PBEsol run on monoclinic HfLa₂CaO₆ (P2₁/c), point defect Na_Ca, on 1 of 4 sublattice sites finished: total spin magnetic moment of the cell = 0.967 μ_B, largest on-site spin moment = 0.064 μ_B
OFR2 run on tetragonal InRh₄Sr₂As₃ (P-4m2), neutral point defect V_Rh (site 2 of 3), supercell size: 30 atoms finished: average DOS within approximately ±0.4 eV of the Fermi level = 0.606 states/eV per atom